{"formula": "monoclinic hafnium dioxide", "case": "Ir-for-Hf substitution, lowest-energy structure taken separately for each charge", "xc": "DD-r2SCAN", "remark": "not checked against measurements", "lowest eigenvalue of the elastic dipole tensor in charge state -1, with the Fermi level at the VBM (positive for lattice expansion) [eV]": -6.8, "P2 (principal elastic dipole components ordered P1 ≤ P2 ≤ P3, positive = expansive), q = -1, EF = E_VBM [eV]": 2.0, "largest principal value of the elastic dipole tensor in charge state -1 with the Fermi level at the VBM (positive for lattice expansion) [eV]": 7.3}
{"formula": "wurtzite gallium(III) nitride", "sg": "P63mc", "case": "Rh interstitial defect, lowest-energy structure taken separately for each charge", "xc": "r2SCAN", "remark": "not checked against measurements", "lowest eigenvalue of the elastic dipole tensor in charge state +1, with the Fermi level at the VBM (positive for lattice expansion) [eV]": 15.7, "P2 (principal elastic dipole components ordered P1 ≤ P2 ≤ P3, positive = expansive), q = +1, EF = E_VBM [eV]": 24.0, "largest principal value of the elastic dipole tensor in charge state +1 with the Fermi level at the VBM (positive for lattice expansion) [eV]": 24.0}